Compound; Symmetry; Method; Range-separation parameter [Å⁻¹]
CaHgCdF6; P-6; a fit to the RPA's screening (on r2SCAN's bands); 1.50
Li5Ag4CuSc6In4O20; C2/m; a fit to the RPA's screening (on r2SCAN's bands); 1.39
Bi₂CaS₄; R-3m; a fit to the RPA's screening (on r2SCAN's bands); 1.22
Bi2SiO5; Cmc21; a fit to the RPA's screening (on r2SCAN's bands); 1.34
Mg₈N₈NaSr₂Y; C2/m; a fit to the RPA's screening (on r2SCAN's bands); 1.29
Ge₃O₁₂Sn₄Ti; P-1; a fit to the RPA's screening (on r2SCAN's bands); 1.26
AlTaO4; P2/c; a fit to the RPA's screening (on r2SCAN's bands); 1.47
BaCaH4; P21/c; a fit to the RPA's screening (on r2SCAN's bands); 1.22
AsCdCs; P4/nmm; a fit to the RPA's screening (on r2SCAN's bands); 1.17
Al₂InO₆Sc; Pna2₁; a fit to the RPA's screening (on r2SCAN's bands); 1.43
Al₄Be₁₅O₂₁; Cm; a fit to the RPA's screening (on r2SCAN's bands); 1.51
MgO₆PdTe; P-31c; a fit to the RPA's screening (on r2SCAN's bands); 1.40
Ba2CdAs2; Pmmn; a fit to the RPA's screening (on r2SCAN's bands); 1.16
BeGe₂N₄Zn; I-4; a fit to the RPA's screening (on r2SCAN's bands); 1.45
F₄O₄Sn₃; P2/c; a fit to the RPA's screening (on r2SCAN's bands); 1.40
RbSb; P2₁/c; a fit to the RPA's screening (on r2SCAN's bands); 1.05
CuLuSe₂; P3m1; a fit to the RPA's screening (on r2SCAN's bands); 1.28
BrF₅Sc₂; P4/mmm; a fit to the RPA's screening (on r2SCAN's bands); 1.26
KCuHfS3; Cmcm; a fit to the RPA's screening (on r2SCAN's bands); 1.29
O₆PbPtTe; P-31c; a fit to the RPA's screening (on r2SCAN's bands); 1.32
Ca₂MgS₅Sn₂; R-3m; a fit to the RPA's screening (on r2SCAN's bands); 1.24
ordered MgSe₀.₅S₀.₅; Pmmn; a fit to the RPA's screening (on r2SCAN's bands); 1.25
As₄CdHgSi₂; P222₁; a fit to the RPA's screening (on r2SCAN's bands); 1.20
Be₈InMg₇S₁₆; P1; a fit to the RPA's screening (on r2SCAN's bands); 1.24